First-principles data

1. (103) Ge16Mo7Ta surface (I4/mmm, #139): r2SCAN E_surf 1.68 J/m²
2. ZrSi (Cmcm), (010) surface: r2SCAN E_surf 0.99 J/m²
3. (0001) BaO3Th surface (R-3, #148): r2SCAN+rVV10 E_surf 0.69 J/m²
4. (001) NaNbS6 surface (Cc, #9): r2SCAN+rVV10 (remark: may be polar) E_surf 0.56 J/m²